ordered W₀.₅Mo₀.₅O₃ (P4/nmm) (-1% biaxial strain in the (001) plane) was studied in r2SCAN meta-GGA, where its calculated smallest direct gap equals 0.469 eV. AlCo (R3̄m) (+1.5% uniaxial strain along [11-20], other dimensions held) was studied in DFT (PBE), where its density of states within about 0.2 eV of the Fermi level equals 0.860 states/eV per atom, its mean Fermi velocity equals 3.534 10⁵ m/s, its spin polarisation near the Fermi level equals -33.24 % and its largest spin moment on one atom equals 0.705 μB. ordered GaTe₀.₅Se₀.₅ (P3m1) (-1.6% biaxial strain in the (0001) plane) was studied in r²SCAN+D3(BJ), where its lattice constant a equals 3.857 Å, its lattice constant c equals 33.18 Å, its density equals 5.375 g/cm³, its mean distance to the nearest neighbour equals 2.485 Å, its shortest distance from Ga to its first shell of neighbours equals 2.413 Å and its longest distance from Ga to its first shell of neighbours equals 2.607 Å. Within DFT (PBEsol), SiPb (I-4m2) is found to have a density of states within about 0.2 eV of the Fermi level of 0.491 states/eV per atom and a mean Fermi velocity of 11.37 10⁵ m/s.